Compound	Method	Remark	Work of separation [J/m²]
Pm3̄m Ca₃PN (110) covered by P6₃/mmc Ti (101̄0)	r2SCAN+rVV10	this method failed a lab check: work of separation	1.83